{"formula": "adsorbate-free Si(001)-(2×1) strained biaxially by +3.0% in the surface plane", "case": "neutral Ge atom on Si's site, 2.51 nm² simulation cell", "xc": "rev-vdW-DF2//r2SCAN+rVV10", "remark": "r2SCAN+rVV10 missed its lab check", "E_seg, 9th → 6th layer (negative if favorable) [eV]": 0.00}